compound  system  theory  remark  shift of the onset of the O K-edge absorption (relative to the same atom without the defect) [eV]  shift of the centroid of the O K-edge absorption (relative to the same atom without the defect) [eV]
non-crystalline InGaZnO$_{4}$  O atom (neighbours Ga at 1.84 Å (which has 4 O), Ga at 1.84 Å (4 O), Zn at 2.03 Å (4 O); 3.77 Å from the defect) at an O vacancy (charge 0; the missing O was bonded to 1 In and 2 Ga; nearest metals Ga at 1.9 Å, In at 2.2 Å, Ga at 3.0 Å, In at 3.0 Å and Zn at 3.5 Å)  r2SCAN with a full core hole  such values missed their lab check; a learned potential made the glass; includes a lasting rearrangement of the glass  -0.22  -0.03